Simulation summary

Compound	Space group	System	Functional	Result
ferroelectric LiNbO3	-	substitutional Ba on the Nb site (Ba_{Nb})	HSE06	distance from the Ba atom to its nearest neighbour, O (charge -3) 2.35 Å; displacement of the Ba atom from the lattice site (charge -3) 0.32 Å
rhombohedral zinc indium gallium oxide (ZnInGaO4)	#160	substitutional Ba on the Ga site (Ba_{Ga})	HSE06	distance from the Ba atom to its nearest neighbour, O (charge +1) 2.32 Å; displacement of the Ba atom from the lattice site (charge +1) 0.36 Å